Nb3Tc in Fm-3m was studied in r2SCAN, where its bulk modulus equals 214 GPa.
Within r2SCAN, BaSiF6 in F-43m, #216 is found to have a shear modulus of 9 GPa and a Young's modulus of 25 GPa.
Within PBEsol, NaCdBi in Pnma is found to have a bulk modulus of 30 GPa.
Within r2SCAN, the (101) facet of Hf5Ge4 in Pnma, #62 is found to have a work function of 4.09 eV.